With SevenNet-l3i5 (machine-learned potential), we obtain for monoclinic Ga5AlN5Sb [Cm] a volume of 14.8 Å³ per atom. Calculations on rhombohedral CdCl2 [R-3m] (biaxial ε_∥ = +4.5%, (0001) plane) with PBE+D4 yield an energy relative to the unstrained cell of 18.97 meV/atom and a mean in-plane stress, positive in tension of 2.583 GPa. Calculations on Mg2CdZnO4 [Pm] with DFT (r2SCAN) yield a lowest optical phonon at the zone centre (negative if imaginary) of 80.37 cm⁻¹. Calculations on ReVS2Se2 [P-6m2] with DFT (PBEsol) (remark: doubtful: it includes the strain energy of another functional's geometry) yield a formation energy of -0.58 eV per atom.